bulk layered hexagonal (P63/mmc) ZnO by r2SCAN+rVV10 (remark: not checked against measurements) => volume per cation 22.49 Å³, energy difference ΔE relative to the bulk P63mc wurtzite polymorph 106.9 meV per cation